[DFT (r2SCAN)] zirconium iron germanide ZrFeGe₂ [Pbam, No. 55]: shear modulus μ = 80 GPa, tensile modulus = 200 GPa
[r²SCAN+rVV10] cesium iridium sulfide CsIr₂S₄ [Pm, No. 6]: enthalpy of formation = -0.7 eV atom⁻¹
[DFT (r2SCAN)] CaPd6Bi [P-6m2]: incompressibility = 122 GPa
[DFT (r2SCAN)] NaCeGe2N4 [I-4]: computed E_gap = 0.9 eV
[DFT (r2SCAN)] LuCuSe2 [C2/m]: volume = 22 Å^3/atom
[DFT-PBEsol] intermetallic BaFe₃Ga₃ [P2₁/m, No. 11]: magnetization M = 0.0 μB/atom
[DFT (r2SCAN)] ordered Ge₀.₈₇₅Si₀.₁₂₅O₂ [P2, No. 3]: enthalpy of formation = -1.9 eV atom⁻¹
[DFT (r2SCAN)] ZrCoNi4 [F-43m]: magnetization M = 0.4 μB/atom
[DFT (r2SCAN)] molybdenum cobalt arsenide Mo₂CoAs₃ [P6₃/mmc, No. 194] (remark: the magnetic order is undecided): maximum local moment m_max = 0.22 μB, net magnetization = 0.00 T, magnitude of the spin polarization at the Fermi level = 0.00 %, energy gain of the FM state over the most stable alternative spin configuration = -1 meV per magnetic atom
[DFT (r2SCAN)] lutetium beryllium aluminum oxide LuBeAlO₄ [Pnma, No. 62], neutral O vacancy, O-rich: E_f = 7.2 eV
[DFT (r2SCAN)] lead hafnium oxide PbHfO₄ [P2/c, No. 13], element: O: surface oxygen vacancy formation energy = 0.41 eV
[DFT (r2SCAN)] GdAg₇TiV₇O₈F₃₂ [P1, No. 1]: shear modulus μ = 15 GPa, tensile modulus = 39 GPa
[r²SCAN+U] barium nickel manganese oxide Ba₁₆Ni₁₅MnO₃₂ [P2/m, No. 10]: density = 6.00 g/cm^3, energy relative to competing phases = 42 meV per atom
[r²SCAN+rVV10] nickel palladium antimonide NiPdSb₂ [P3̄m1, No. 164], (011̄2) surface plane, no spin: surface energy γ = 1.1 J/m²
[DFT (r2SCAN)] trisilicon tetranitride [P2/m, No. 10]: average surface energy γ_avg of the Wulff particle = 2.35 J/m², largest {hkl} Wulff area fraction = 27 %, particle flatness (Wulff model) = 1.08, Wulff shape elongation = 1.23, equilibrium morphology sphericity = 0.91, formation energy of a 5 nm nanoparticle = -1.011 eV atom⁻¹ [lab value: Si3N4 (phase not stated): mean surface energy = 1.8 J/m² (clean powder surface)]
[DFT (r2SCAN)] HfGeSi [Cmcm, No. 63]: density = 9.07 g/cm^3, energy relative to competing phases = 61 meV per atom, crystal binding energy relative to isolated atoms = 5.48 eV atom⁻¹, electronic DOS g(EF) = 0.23 per eV per atom
[r²SCAN+D4] Mo3S7Br4 [R-3m]: volume = 28 Å^3/atom
[r²SCAN+rVV10] zirconium tin telluride ZrSn₂Te₄ [Pbam, No. 55]: shear modulus μ = 11 GPa, tensile modulus = 28 GPa
[r²SCAN+rVV10] Ra₂InSb₂F [P4₂/mcm, No. 132]: shear modulus μ = 19 GPa, tensile modulus = 49 GPa
[DFT (r2SCAN)] Ti₄V₂Ga₂Ge₄C₃ [C2/c, No. 15]: enthalpy of formation = -0.6 eV atom⁻¹
[DFT (r2SCAN)] Ta₂Mn₂Co₃NiSb₄ [C2, No. 5]: maximum local moment m_max = 4.01 μB, net magnetization = 0.51 T, magnitude of the spin polarization at the Fermi level = 100 %, energy gain of the FM state over the most stable alternative spin configuration = 56 meV per magnetic atom
[r²SCAN+rVV10] calcium cadmium sulfide CaCdS₂ [R3̄m, No. 166]: enthalpy of formation = -1.6 eV atom⁻¹
[DFT (r2SCAN)] aluminum lead silicide Al₄₇PbSi₁₆ [I4/mmm, No. 139]: volume = 16 Å^3/atom
[r²SCAN+rVV10] AlGe₂Se [P6₃/mmc, No. 194]: density = 4.38 g/cm^3, crystal binding energy relative to isolated atoms = 4.07 eV atom⁻¹
[DFT (r2SCAN)] Pb₂AcBr₂F₅ [C2/m, No. 12]: density = 7.76 g/cm^3, energy relative to competing phases = 43 meV per atom, crystal binding energy relative to isolated atoms = 4.53 eV atom⁻¹
[DFT (r2SCAN)] GdYFeSc₃O₆(O₂)₃ [P1, No. 1]: computed E_gap = 2.1 eV
[r²SCAN+U] strontium titanium oxide Sr₄Ti₅O₁₄ [C2/m, No. 12]: volume = 12 Å^3/atom
[DFT (r2SCAN)] Mg₂PN₃ [Cc, No. 9]: density = 3.09 g/cm^3, energy relative to competing phases = 85 meV per atom, crystal binding energy relative to isolated atoms = 4.57 eV atom⁻¹
[r²SCAN+rVV10] KTl3F4 [P4/nmm]: incompressibility = 25 GPa
[DFT-PBEsol] niobium molybdenum oxide Nb₁₈Mo₂O₅₁ [C2/m, No. 12]: density = 4.39 g/cm^3, energy relative to competing phases = 55 meV per atom, electronic DOS g(EF) = 0.10 per eV per atom
[r²SCAN, against HSE06's band edges] ordered Ba₀.₇₅Sr₂.₂₅BiIBr₂ [C2/m, No. 12], H interstitial: donor ionization energy = 1.37 eV, trap depth of the deepest defect level, relative to the nearest band edge = 0.61 eV, EA − EV = 0.61 eV, H⁺ interstitial formation energy at the valence band edge = 0.89 eV
[DFT (r2SCAN)] SnGe2 [Imm2], dilute P solute: ΔH_sol(P) = 0.36 eV, enthalpy of solution of P at saturation = 0.47 eV, P-induced volume change per dopant atom = 2.0 Å3, solution enthalpy difference (at saturation minus from the element) = 0.11 eV